Simulation summary

thallium barium tantalum oxide TlBa2TaO6 [No. 225] by r2SCAN meta-GGA → formation enthalpy -2.7 eV/atom